Li2S (space group Immm), Bi substituting for S, under +3.6% of biaxial strain in the (110) plane, 1 in 8 by SCAN (remark: doubtful: it includes the strain energy of another functional's geometry) => substitution energy 4.75 eV